Computed values

At the PBE-D4 level, the SiO$_2$ cancrinite framework at a temperature of 365 K and a pressure of 1.5 bar (Xe, single gas) shows a −ΔH$_{ads}$ of 38.8 kJ mol⁻¹, a barrier to diffusion through the crystal of 0.111 RT and a log10 K$_H$ (K$_H$ in mmol/g/bar) of 1.67.